Calculated properties

Formula, Symmetry, Functional, Static dielectric constant ε0
Ba3Lu2O6, "I4/mmm, tetragonal", r2SCAN+D3(BJ)-ATM, 21.9